C18H8N2 (P21/c) | r²SCAN+rVV10 shifted to the HSE06 gap | refractive index at 589 nm for light polarized at 22° to a 1.63 | n (E ∥ b, λ = 589 nm) 2.58 | principal index of refraction at λ = 589 nm with vibration direction 34° from c 4.28
orthorhombic Fe2GaO5B (Pbam, orthorhombic) | r²SCAN+U shifted to the HSE06 gap | refractive index at 589 nm for light polarized along a 1.99 | n (E ∥ b, λ = 589 nm) 1.96 | refractive index n in the crystallographic c direction at λ = 589 nm 1.93
rhombohedral K2P (R-3m, rhombohedral) | r²SCAN+rVV10 shifted to the HSE06 gap | refractive index perpendicular to the c axis at 589 nm 2.16 | refractive index n in the crystallographic c direction at λ = 589 nm 3.58
monoclinic MnCuKCl6 (C2, monoclinic) | r²SCAN+U+rVV10 shifted to the HSE06 gap | principal index of refraction at λ = 589 nm with vibration direction 39° from c 1.77 | refractive index at 589 nm for light polarized at 46° to a 2.10 | n (E ∥ b, λ = 589 nm) 2.77
triclinic C11H14AuCl4NOS (P-1, triclinic) | r²SCAN+rVV10 shifted to the HSE06 gap | refractive index at 589 nm for light polarized at 35° to a 1.61 | n (λ = 589 nm, E at 43° to b) 2.01 | n (λ = 589 nm, E at 47° to b) 2.08
rhombohedral InLiSe2 (R-3m, rhombohedral) | r²SCAN shifted to the HSE06 gap | refractive index perpendicular to the c axis at 589 nm 3.00 | refractive index n in the crystallographic c direction at λ = 589 nm 2.92; vs experiment: InLiSe2 (Pna21): refractive index 2.2913 (single crystal, at 2000 nm, middle principal value, as-grown crystal, n_Y), refractive index 2.5228 (single crystal, at 500 nm, least principal value, as-grown crystal, n_X)
monoclinic MnMgBi2Se4Br2 (C2/m, monoclinic) | r²SCAN+rVV10 shifted to the HSE06 gap | principal index of refraction at λ = 589 nm with vibration direction 20° from c 2.95 | refractive index at 589 nm for light polarized at 25° to a 3.45 | n (λ = 589 nm, E at 15° to b) 3.50
KAgThCl6 (P-31c) | r²SCAN+rVV10 shifted to the HSE06 gap | refractive index perpendicular to the c axis at 589 nm 1.73 | refractive index n in the crystallographic c direction at λ = 589 nm 1.71
monoclinic URbI4 (C2/m, monoclinic) | r²SCAN+rVV10 shifted to the HSE06 gap | refractive index at 589 nm for light polarized at 21° to a 1.98 | principal index of refraction at λ = 589 nm with vibration direction 36° from c 2.00 | n (E ∥ b, λ = 589 nm) 2.62
monoclinic NpTlO4 (C2/c, monoclinic) | r²SCAN shifted to the HSE06 gap + SOC | principal index of refraction at λ = 589 nm with vibration direction 41° from c 2.23 | n (E ∥ b, λ = 589 nm) 2.39 | refractive index at 589 nm for light polarized at 25° to a 2.45
goethite (FeO(OH)) (Pnma) | r²SCAN+U shifted to the HSE06 gap | refractive index at 589 nm for light polarized along a 2.15 | n (E ∥ b, λ = 589 nm) 2.19 | refractive index n in the crystallographic c direction at λ = 589 nm 2.16; vs experiment: refractive index 2.4 (goethite, at 589 nm), refractive index 2.39 (goethite (α), at 589 nm, anisotropic crystal)
RbCuIrCl6 (C2) | r²SCAN+rVV10 shifted to the HSE06 gap | refractive index n in the crystallographic c direction at λ = 589 nm 1.84 | n (E ∥ b, λ = 589 nm) 2.73 | refractive index at 589 nm for light polarized along a 3.34
triclinic C7H12N6 (P-1, triclinic) | r²SCAN+rVV10 shifted to the HSE06 gap | n (λ = 589 nm, E at 32° to b) 1.60 | refractive index at 589 nm for light polarized at 31° to a 1.89 | principal index of refraction at λ = 589 nm with vibration direction 22° from c 2.20
RbKAs2O6 (C2/c) | r²SCAN shifted to the HSE06 gap | refractive index n in the crystallographic c direction at λ = 589 nm 1.62 | n (E ∥ b, λ = 589 nm) 1.67 | refractive index at 589 nm for light polarized along a 1.69
trigonal Au3RbS2 (P-3m1, trigonal) | r²SCAN+rVV10 shifted to the HSE06 gap | refractive index perpendicular to the c axis at 589 nm 2.89 | refractive index n in the crystallographic c direction at λ = 589 nm 2.49
rhombohedral Ba8P3NCl4 (R-3m, rhombohedral) | r²SCAN+rVV10 shifted to the HSE06 gap | refractive index perpendicular to the c axis at 589 nm 2.67 | refractive index n in the crystallographic c direction at λ = 589 nm 2.57
monoclinic V2ZnBaO7 (P21/c, monoclinic) | r²SCAN shifted to the HSE06 gap | refractive index at 589 nm normal to the ab plane 1.98 | n (E ∥ b, λ = 589 nm) 2.07 | refractive index at 589 nm for light polarized along a 2.09
monoclinic ZnYF5 (C2/c, monoclinic) | r²SCAN shifted to the HSE06 gap | refractive index n in the crystallographic c direction at λ = 589 nm 1.45 | n (E ∥ b, λ = 589 nm) 1.45 | refractive index at 589 nm normal to the bc plane 1.47
monoclinic PdAg3F7 (Cm, monoclinic) | r²SCAN shifted to the HSE06 gap | principal index of refraction at λ = 589 nm with vibration direction 13° from c 2.75 | n (E ∥ b, λ = 589 nm) 2.76 | refractive index at 589 nm for light polarized at 41° to a 4.67
hexagonal MnNa6Te4 (P63mc, hexagonal) | r²SCAN+rVV10 shifted to the HSE06 gap | refractive index perpendicular to the c axis at 589 nm 2.38 | refractive index n in the crystallographic c direction at λ = 589 nm 2.39
tetragonal NpMnLiO6 (P42nm, tetragonal) | r²SCAN shifted to the HSE06 gap | refractive index perpendicular to the c axis at 589 nm 2.77 | refractive index n in the crystallographic c direction at λ = 589 nm 2.84
AcFeIrO6 (P312) | r²SCAN+U shifted to the HSE06 gap | refractive index perpendicular to the c axis at 589 nm 2.96 | refractive index n in the crystallographic c direction at λ = 589 nm 3.21
rhombohedral Bi2KSbO6 (R3, rhombohedral) | r²SCAN shifted to the HSE06 gap | refractive index perpendicular to the c axis at 589 nm 2.30 | refractive index n in the crystallographic c direction at λ = 589 nm 2.23
orthorhombic Ba5As2O2 (Ima2, orthorhombic) | r²SCAN+rVV10 shifted to the HSE06 gap | refractive index at 589 nm for light polarized along a 2.97 | n (E ∥ b, λ = 589 nm) 3.45 | refractive index n in the crystallographic c direction at λ = 589 nm 3.24